Computed values

Q: What does r²SCAN+rVV10 give for a free-standing (-111) film of 5 cation layers cut from monoclinic (P21/c) Hf0.5Zr0.5O2 (Hf and Zr in alternate planes, with 5 H2O taken up on each face per 44 Å² cell) (remark: not checked against measurements; some molecules are loosely bound and turn easily; sensitive to the arrangement of H; the k-mesh can miss a band edge)?
A: The EEA on the low-vacuum-level side of the slab is 1.32 eV.